Simulation summary

Q: What does PBEsol on HSE06 geometries give for the B-Mn pair (B$_{\mathrm{Ga}}$–Mn$_{\mathrm{Ga}}$) in wurtzite GaN (charge -1, spin 5/2, about C1 symmetry, nucleus: Ga with 4 N at 1.91 to 1.96 Å, 3.25 Å from the atom with the most spin) (remark: the isotropic part lacks core polarization)?
A: The isotropic ⁶⁹Ga hyperfine coupling a is 14.0 MHz and the axial ⁶⁹Ga hyperfine coupling b (A∥ = a + 2b) is 0.63 MHz.